First-principles data

DFT (r2SCAN) predicts that N on O's site in monoclinic HfO2 in P21/c (on the O site with 3 Hf neighbours at a mean 2.08 Å, net spin 0 μB at charge +3 and 1 μB at charge +2, in a metastable form at charge +2) (remark: one charge is never the lowest (negative U); a lower electronic state was found; the host also self-traps holes; such energies were too low in their lab check) has a vertical photoionization energy (hole release from charge +3) of 4.30 eV.